Calculated properties

## Ba₂Ir₃O₈ (barium iridium oxide) [No. 12], (110) surface, 16.7 Å slab
DFT (r2SCAN) results
mean density of states in a window of roughly ±0.2 eV centred on EF: 0.489 states/eV per atom

## intermetallic Hf₂CuGa₂ [No. 127], (100) surface, 9.5 Å slab
DFT (r2SCAN) results
remark: doubtful
mean density of states in a window of roughly ±0.2 eV centred on EF: 0.544 states/eV per atom

## Ni₂Zr₂Ge₃ (nickel zirconium germanide) [No. 63], (010) surface, 8.5 Å slab
DFT (r2SCAN) results
mean density of states in a window of roughly ±0.2 eV centred on EF: 0.648 states/eV per atom

## intermetallic Hf₅NbFe₄ [No. 123], (101) surface, 9.2 Å slab
DFT (PBEsol) results
remark: doubtful
mean density of states in a window of roughly ±0.2 eV centred on EF: 1.008 states/eV per atom
spin polarization ratio near the Fermi energy: -5.34 %
largest local spin magnetic moment μ_spin: 2.285 Bohr magnetons